Cl-terminated m-HfO2(-111) (9.2 Cl nm⁻²), reaction Hf(NH2)3* + Cl* + NH3(g) → Hf(NH2)4* + HCl(g) at a top Hf atom (originally bonded to 4 O and 3 Cl), 1.31 nm² surface cell / r2SCAN+rVV10 (remark: not checked against measurements; includes the strain of a crowded layer; may include a rearrangement of the surface) / ΔE of ligand uptake: 0.60 eV
bare ruthenium (0001) substrate, band of the torsion of CH3 bonded to three Ru (2 modes per cell) at the reacting site before the step AlMe2* → AlMe* + Me* (earlier: AlMe3 monomer dissociates at its bond to Me), cell area 1.0 nm² / rev-vdW-DF2 (remark: not checked against measurements; one Me had left the Al atom beforehand, which the equation doesn't show; other bonds also changed, which the equation doesn't show) / per-cell infrared absorption intensity for light polarized normal to the surface: 0.0 km/mol
bare Cu(111) slab, O atom (in CO; bonded to C) of the adsorbed product of the step W(CO)6 → W(CO)5* + CO*, surface concentration Γ = 1.14 nm⁻² / PBEsol ΔSCF on r2SCAN+rVV10 geometries (remark: its lab check passed, but had no case like this; the product may have lower forms) / O 1s core-level binding energy relative to EF (calibrated against one experimental peak): 531.42 eV
baddeleyite (zirconium oxide), nearest-neighbor Si_Zr–F_O pair, charge 0, spin 1/2, on the O site with 4 Zr at a mean 2.21 Å, about C1 symmetry, nucleus: O with 3 Zr at 2.07 to 2.15 Å, 2.85 Å from the atom with the most spin / HSE06 hybrid DFT (remark: this charge is never the stable one) / a_iso(¹⁷O): -26.2 MHz / ¹⁷O dipolar hyperfine coupling T (A∥ = a_iso + 2T): -2.64 MHz / ¹⁷O quadrupolar coupling constant CQ: -0.94 MHz / EFG asymmetry parameter η: 0.42 / net spin within the atom's Voronoi cell: 0.034 electrons / s contribution to the site's PAW-sphere spin magnetisation: 0.003 electrons